Q: What does HSE06 give for carbon interstitial near the heterointerface of an amorphous Al2O3 film on amorphous InGaZn4O7 (1.3 Å into the amorphous Al2O3 from interface 2, bonded to 2 O + 1 Zn at charge +2, bonded to 1 Al + 1 In + 2 O at charge 0) (remark: one site in one model; one charge is only metastable; includes a wider rearrangement of the stack; not converged with the cell's size; this method missed its lab check)?
A: The vertical trap level E_T − E_V(a-InGaZn4O7) for charge 0 → +1 is 1.20 eV, the E_relax after vertical transition (0 → +1) is 1.30 eV and the ΔQ (+1/0) is 3.7 amu^½ Å.